With DFT-HSE06, we obtain for CoMnAs4 [P2/m, monoclinic] a total magnetic moment per atom of 0.20 μ_B/atom.
Calculations on IrAgNiCo [Pmm2, orthorhombic] with MS-B86bl yield a total magnetic moment per atom of 0.83 μ_B/atom.